Calculated properties

Task: estimate the r2SCAN meta-GGA result for a substitutional Te impurity at the P site in AlGa3P4 (space group P-43m, no. 215) (alloy with ordered site occupancies).
Answer: Bader charge of the Te atom (defect charge +1) -0.78 e